Simulation summary

The initial uptake of tricarbonyl(trimethylenemethane)ruthenium after the inhibitor aniline (100 Pa; a full layer wherever it stays) on pair of bare Mo(110) and, as its reference, amorphous SiO₂ with 4.1 OH/nm² (at 10 Pa precursor) was studied in transition-state theory on r2SCAN+rVV10 (no better than guessing on published processes) (remark: this method missed its lab check on sticking probabilities; first steps on ideal surfaces, not a film's selectivity; one patch of a glass that a learned potential made; the limits are for a further step that takes 1 s or no time; the reference surface relaxed to a lower form; the slab has a lower form; this approach missed its lab check on selectivity; uptake on Mo(110) is rough), where its lower bound on the orders of magnitude by which uptake is faster on Mo(110) than on SiO₂ at 150 °C equals -7.5, its lower bound on the orders of magnitude by which uptake is faster on Mo(110) than on SiO₂ at 250 °C equals -8.8, its lower bound on the orders of magnitude by which uptake is faster on Mo(110) than on SiO₂ at 350 °C equals -9.6, its upper limit of log10(R_Mo(110)/R_SiO₂) for uptake at 150 °C equals -4.7, its upper limit of log10(R_Mo(110)/R_SiO₂) for uptake at 250 °C equals -2.5 and its upper limit of log10(R_Mo(110)/R_SiO₂) for uptake at 350 °C equals -0.3.